Calculated properties

amorphous SiO2 with 4.1 OH per nm², reaction O-H* + HfCl4 → O-HfCl3* + HCl at a full inhibitor layer of trimethoxy(phenyl)silane (bound by SiPh(OMe)3 + H* → SiC8H11O2* + CH4O; 2.1 per nm²), less one molecule per cell,, 1.45 nm² cell by optB88-vdW//r2SCAN+rVV10 (remark: not checked against measurements; one patch of a glass that a learned potential made; the reference layer relaxed to a lower form; the slab has a lower form) -> apparent activation energy relative to the separated reactants -0.78 eV, activation barrier from the adsorbed state 0.67 eV, ETS(inhibited) − ETS(uninhibited), each at its best site -0.09 eV, reaction energy from the separated reactants to the adsorbed products -1.08 eV, energy of the separated products relative to the separated reactants -0.65 eV
a-Si3N4 with an areal density of 4.3 per nm² for NH2 and 4.3 per nm² for NH, reaction N-H* + APTES → N-Si(OEt)2(C3H8N)* + EtOH (APTES = (3-aminopropyl)triethoxysilane), simulation cell cross-section 1.16 nm² by rev-vdW-DF2//r2SCAN+rVV10 (remark: r2SCAN+rVV10 missed its lab check on barriers; a higher saddle may lie on the way; its edge-sharing tetrahedra may be unusually reactive; one patch of a glass that a learned potential made; the slab has a lower form) -> apparent activation energy relative to the separated reactants 0.20 eV